Within DFT (r2SCAN), a regular O atom (as a self-trapping site) near the interface of amorphous Al2O3 on amorphous InGaZn4O7 (2.5 Å into the amorphous InGaZn4O7 from interface 2, at a site bonded to 3 In, Fermi level at the VBM of amorphous InGaZn4O7) (remark: one site in one model; not checked against measurements) is found to have an energy to form charge state 0 from the neutral as-built site of 0.00 eV.

a regular Si atom (as a self-trapping site) near the interface of Si4O5N2 on Si(001) (1.8 Å into the amorphous Si4O5N2 from interface 1, at a site bonded to 4 N, Fermi level at the VBM of Si) was studied in hybrid DFT (HSE06) (remark: one site in one model; not checked against measurements), where its energy to form charge state 0 from the neutral as-built site equals 0.00 eV.

Within hybrid DFT (HSE06), a regular Hf atom (as a self-trapping site) near the interface of amorphous HfO2 on amorphous SiO2 (0.9 Å into the amorphous HfO2 from interface 2, at a site bonded to 5 O, Fermi level at the VBM of amorphous HfO2) (remark: one site in one model; not checked against measurements) is found to have an energy to form charge state 0 from the neutral as-built site of 0.00 eV.